Calculated properties

compound & space group & theory & density [g/cm³] & E_compound − E_competing phases [meV/atom] & cohesive energy [eV per atom] \\
\hline
Pd2O5S & I-42d & r²SCAN+rVV10 & 5.60 & 36 & 4.22 \\